Calculated properties

According to RPBE//rev-vdW-DF2, IrOCp adsorbed on Ir(211) (remark: the same calculation in rev-vdW-DF2 missed its lab check; some starts fell apart, so it may be short-lived) has a formation energy (against Ir(s), CH4(g), H2O(g) and H2(g)) of 6.41 eV. At the rev-vdW-DF2 level, atomic H on CO-precovered Ru(0001) (3.8 CO/nm²) (A = 1.59 nm²) (remark: this method missed its lab check on clean surfaces) shows a formation energy (against H2(g)) of -0.56 eV. According to DD-PBE0, N occupying the oxygen site in a-InGaZnO4 cooled from the melt at 270 K/ps (for E_F at the conduction band minimum and ½N2 and ½O2 reservoirs, at the oxygen site formerly bound to gallium at 1.90 and 2.04 Å and indium at 2.12 and 2.30 Å) (remark: a learned potential made the glass; not checked against measurements, and a related check on crystals missed; one site in one model) has a formation energy (charge +1) of 5.60 eV and a formation energy (charge -1) of 3.63 eV. According to HISS, a near-interface O vacancy in the nitrided SiO2/4H-SiC system on the polar (0001) and (000-1) faces (3.4 Å into the amorphous SiO2 from interface 2, the C face, (000-1), of 4H-SiC against nitrided SiO2, at a site bonded to 2 Si, Fermi level at the VBM of 4H-SiC, against O2 molecules) (remark: one site in one model; not checked against measurements) has a formation energy (charge 0) of 5.24 eV. At the rev-vdW-DF2 level, C2 adsorbed on Al-terminated γ-TiAl(110) (remark: this method missed its lab check) shows a formation energy (against CH4(g) and H2(g)) of 2.85 eV. At the r²SCAN+rVV10//rev-vdW-DF2 level, Mo/N-terminated β-Mo2N(001) with adsorbed Mo(HBr)(NH) (remark: the same calculation in rev-vdW-DF2 missed its lab check) shows a formation energy (against Mo(s), HBr(g), NH3(g) and H2(g)) of 0.38 eV. At the RPBE//rev-vdW-DF2 level, Mo(cyclo[C(CHCH3)CHCHCHCHCH])(PhEt) adsorbed on Mo(111) (PhEt: ethylbenzene) (remark: the same calculation in rev-vdW-DF2 missed its lab check) shows a formation energy (against Mo(s), CH4(g) and H2(g)) of 16.72 eV. At the rev-vdW-DF2 level, CH3C(CH2)CH2 adsorbed on the Al/Ni termination of NiAl(110) (remark: this method missed its lab check) shows a formation energy (against CH4(g) and H2(g)) of 3.38 eV. At the r²SCAN+rVV10//rev-vdW-DF2 level, Sc(cyclo[C(CH2)CHCHCHCH]) adsorbed on Sc/Si-terminated ScSi(010) (axes c < a < b) (remark: the same calculation in rev-vdW-DF2 missed its lab check; the program warned about an electronic state) shows a formation energy (against Sc(s), CH4(g) and H2(g)) of 5.67 eV. At the r²SCAN+rVV10//rev-vdW-DF2 level, SiIOC(CH3)(CHC(CH3)(O)) adsorbed on Ru/Si-terminated CsCl-type RuSi(110) (remark: the same calculation in rev-vdW-DF2 missed its lab check) shows a formation energy (against CH4(g), H2O(g), SiH4(g), HI(g) and H2(g)) of 2.94 eV. At the r²SCAN+rVV10//rev-vdW-DF2 level, CH3CHCH adsorbed on Si-terminated CoSi2(111) (remark: the same calculation in rev-vdW-DF2 missed its lab check) shows a formation energy (against CH4(g) and H2(g)) of 2.30 eV. According to RPBE//rev-vdW-DF2, AlH2Cp adsorbed on Al/Rh-terminated RhAl(110) (remark: the same calculation in rev-vdW-DF2 missed its lab check; some starts fell apart, so it may be short-lived) has a formation energy (against AlH2Cp(g)) of -1.79 eV and a formation energy (against Al(s), CH4(g) and H2(g)) of 5.37 eV.